Simulation summary

Si(111) with a monolayer of Cl in on-top sites (one per top-layer Si), recoil ejection of Cl from the surface, kick 25° from the outward normal at a random open azimuth to the Cl atom, which has 1 Cl-Si bond to the surface and is outermost, 1.15 nm² cell at 0 K, one trajectory after a recoil of 5.496 eV / r2SCAN molecular dynamics / magnetic moment from the spin density inside the Cl's atomic spheres at a simulation time of 11.62 fs 0.00 Bohr magnetons / magnetic moment from the spin density inside the Cl's atomic spheres at a simulation time of 23.69 fs 0.00 Bohr magnetons / magnetic moment from the spin density inside the Cl's atomic spheres at a simulation time of 41.23 fs 0.00 Bohr magnetons / magnetic moment from the spin density inside the Cl's atomic spheres at a simulation time of 63.87 fs 0.41 Bohr magnetons / magnetic moment from the spin density inside the Cl's atomic spheres at a simulation time of 89.97 fs 0.47 Bohr magnetons / magnetic moment from the spin density inside the Cl's atomic spheres at a simulation time of 117.18 fs 0.52 Bohr magnetons
initially bare Ru(0001), then modified (added Cl: 1.3 per nm²), recoil ejection of Cl from the surface, kick along the outward normal to the Cl atom, which has 3 Cl-Ru bonds to the surface and is outermost, 0.76 nm² cell at 0 K, one trajectory after a recoil of 4.048 eV / r2SCAN molecular dynamics / magnetic moment from the spin density inside the Cl's atomic spheres at a simulation time of 12.99 fs 0.00 Bohr magnetons / magnetic moment from the spin density inside the Cl's atomic spheres at a simulation time of 24.35 fs 0.00 Bohr magnetons / magnetic moment from the spin density inside the Cl's atomic spheres at a simulation time of 40.87 fs 0.00 Bohr magnetons / magnetic moment from the spin density inside the Cl's atomic spheres at a simulation time of 62 fs 0.00 Bohr magnetons / magnetic moment from the spin density inside the Cl's atomic spheres at a simulation time of 83.69 fs 0.34 Bohr magnetons